Simulation summary

Si-site Mn substitution at the coincidence interface joining tetragonal MoSi2(110) to O-terminated α-quartz-type SiO2(0001), preferred site, area per solute 1.59 nm², surface cell ratio 9:7, relative rotation 19°, residual SiO2 strain 4.4% / 4%; r2SCAN (remark: an idealized interface, with no sites tried inside the SiO2; the partner has distorted); shortest Mn-O distance from the solute 2.40 Å; shortest Mn-Si distance from the solute 2.52 Å; shortest Mn-Mo distance from the solute 2.69 Å; Bader charge of the Mn solute 0.67 e; Hirshfeld magnetic moment of the Mn solute 3.55 μB; Voronoi volume of the Mn solute 15.0 Å³
4H-SiC(11-20) covered with H, neutral N atom on Si's site, periodic surface cell, 1.07 nm²; RPBE//r2SCAN+rVV10 (remark: r2SCAN+rVV10 missed its lab check; the dopant has lost some of that site's bonds); segregation energy from the fifth atomic layer to the top atomic layer, with that site's H gone to the gas as ½ H2 (negative if favourable) -3.23 eV
bare (100)-oriented copper surface, ordered monolayer of the thiol C6HF5S (R-SH → RS* + ½ H2, R = pentafluorophenyl), 3.16 molecules/nm², 2 per cell; optB88-vdW on rev-vdW-DF2 geometries (remark: not checked against measurements; noisy by about 0.05 eV); work function of the uncoated surface 4.82 eV
a-In-Zn-O (cation ratio In:Zn = 5:1), O atom (bonded to 4 In at 2.08 to 2.50 Å), quenched sample no. 6, free of defects; r2SCAN (remark: such values missed their lab check; a learned potential made the glass); quadrupole coupling C_Q of ¹⁷O 3.47 MHz; field-gradient asymmetry η 0.76
reaction Ni(EtCp)2* → Ni(EtCp)* + (EtCp)* on Ni/Si-terminated NiSi(111) precovered with 1.3 (EtCp) per nm², cell cross-section 1.54 nm^2; r2SCAN+rVV10//rev-vdW-DF2 (remark: the same calculation in rev-vdW-DF2 missed its lab check on clean surfaces' barriers; DFT didn't follow the whole path); activation barrier from the adsorbed reactant 1.13 eV; reverse activation barrier from the separately adsorbed products 3.80 eV
Si(100)-(2×1):H with one H bonded to each Si of every dimer, band of the Si-Si stretch of Si bonded to three C and Si (mixed with the motion of the slab's own bonds; one mode per cell) at the reacting site after the step Si-H* + SiMe3(NMe2) → Si-SiMe3* + HNMe2, supercell cross-section 1.2 nm²; r2SCAN+rVV10 (remark: the product may have lower forms; less sure, as it couples to atoms that were held); share of the named motion in the band 66 %
CuAl2 (I4/mcm), C16 structure, in shear on (011) along [11-1], other stresses relaxed; r2SCAN; strain normal to the plane (at 1.4% shear strain) 0.1 %; strain normal to the plane (at 3.5% shear strain) 0.3 %; strain normal to the plane (at 5.2% shear strain) 0.9 %; strain normal to the plane (at 6.1% shear strain) 1.2 %; strain normal to the plane (at 7% shear strain) 1.5 %; strain normal to the plane (at 10.5% shear strain) 2.3 %
NbN (niobium nitride) (P-6m2, no. 187), Sb diffusion via vacancies, substitutional on the N site, paired with V_N; PBEsol on r2SCAN geometries (remark: not checked against measurements; a structure wasn't relaxed in its final electronic state); solute-vacancy binding energy (positive if they attract) 0.46 eV